- near-interface Sn_Ga plus H in an a-SiO2/a-InGaZnO4 stack, 0.2 Å into the amorphous InGaZnO4 from interface 1: HSE06 (remark: one site in one model; shallow levels aren't counted) q for E_VBM ≤ E_F ≤ E_CBM in a-InGaZnO4 2 e